Crystal, Space group, Theory, Volume [Å³/atom]
orthorhombic TaMo7, Pmmm, r2SCAN meta-GGA, 15.9
hexagonal Y3PtIn3Ge2, P-62m, r2SCAN meta-GGA, 22.2